DFT results

1. amorphous SiO2 with 4.1×10¹⁴ OH/cm², reaction O-H* + HBpin → O-B(pin)* + H2 (HBpin = pinacolborane), 1.45 nm² cell: r²SCAN+rVV10 (remark: one patch of a glass that a learned potential made; the slab has a lower form) length of the new B-O bond in the product 1.37 Å
2. Si(100)-2×1 slab with one OH on every dimer atom on one side of the row and one H on every dimer atom on the other, reaction O-H* + BCl3 → O-BCl2* + HCl (first ligand exchange), 1.18 nm² cell: r²SCAN+rVV10 length of the newly formed B–O bond in the product 1.32 Å